At the r²SCAN with hybrid band edges level, InSb with a Hf0.9Mg0.1O1.9 overlayer (remark: a learned potential made the glass; this method failed its lab check) shows a barrier height for electrons going from InSb to Hf0.9Mg0.1O1.9 of 3.04 eV and a barrier height for holes going from InSb to Hf0.9Mg0.1O1.9 of 2.935 eV.
At the r²SCAN+rVV10 with HSE06 band edges level, P4/mmm CoPt(100) on P21/m HfSe3(001) (remark: this method failed a lab check: a barrier's change between two metals on one substrate) shows an n-type barrier height of 0.16 eV and a p-type barrier height of 0.66 eV.